Simulation summary

a-InGaZnO₄ at a low density of 5.53 g/cm³, O atom (bonded to 1 In, 1 Ga and 1 Zn; 2.74 Å from the defect) at an O vacancy holding two H (charge +2; as one H on metal and a hydroxyl; the missing O was bonded to 1 Ga and 2 Zn; nearest metals Ga at 2.1 Å, Zn at 2.2 Å, Zn at 2.5 Å, Zn at 3.3 Å and Ga at 3.9 Å); HSE06 on r²SCAN geometries (remark: such values missed their lab check; a learned potential made the glass); ¹⁷O quadrupolar coupling constant C_Q 5.78 MHz